First-principles data

Task: estimate the r²SCAN+rVV10 result for SrCaSn2O6 (#26).
Answer: volume 12.8 Å³ per atom

Task: estimate the a fit to the RPA's screening (on r²SCAN's bands) result for Ba2LuHfHO5 (#26).
Answer: inverse range of the screening 1.39 Å⁻¹

Task: estimate the r²SCAN+rVV10 result for ordered Ga0.25Al0.75P (#14).
Answer: volume 20.7 Å³ per atom

Task: estimate the r²SCAN result for the (111) face of LiBiO3 (lithium bismuthate) (#52) (remark: on (111)).
Answer: barrier to splitting gaseous NH3 in r2SCAN 0.00 eV

Q: What does r²SCAN+rVV10 give for Na7Mg8CdOF23 (#6)?
A: The computed band gap is 3.64 eV.

Task: estimate the r²SCAN+rVV10 result for SrHgSn2P2 (P-3m1).
Answer: formation energy -0.47 eV per atom

Q: What does r²SCAN give for a neutral nitrogen vacancy in ScTiN (#166) (N-rich)?
A: The formation energy is 4.76 eV.

Q: What does r²SCAN+rVV10 give for the (001) face of MoCd8As15 (#1) (remark: perhaps lowered by a distortion)?
A: The surface energy is 0.64 J/m².